Computed values

| Crystal | Space group | Method | Result |
|---|---|---|---|
| F₆IrZn | R3̄, no. 148 | r2SCAN+rVV10 | total magnetic moment per atom 0.12 μB per atom |
| C₄ScY₅ | C2/m, no. 12 | HISS | computed energy band gap 0.00 eV |
| Al₅AsN₂P₂ | Imm2, no. 44 | r2SCAN+D4 | mean atomic volume 15.9 Å³/atom |
| CsF₆HfTl | P312, no. 149 | vdW-DF3-opt2 | computed energy band gap 4.93 eV |